| Compound | Space group | Case | Functional | Remark | Fermi contact term for ⁶⁹Ga [MHz] | b(⁶⁹Ga) (axial hf term, A∥ = a + 2b) [MHz] |
|---|---|---|---|---|---|---|
| wurtzite GaN | P63mc | gallium-site iron, charge -1, spin 2, about Cs symmetry, nucleus: Ga with 4 N at 1.90 to 1.96 Å, 3.18 Å from the atom with the most spin, mean of 2 alike | HSE06 | the isotropic part lacks core polarization | 3.89 | 0.49 |
| InGaZnO4 | P2/m | zinc vacancy neighboring a zinc vacancy, Ga and Zn ordered in rows, charge -1, spin 1/2, about C1 symmetry, nucleus: Ga with 4 O at 1.83 to 1.88 Å, 3.96 Å from the atom with the most spin | HSE06 | the isotropic part lacks core polarization | 0.49 | 0.50 |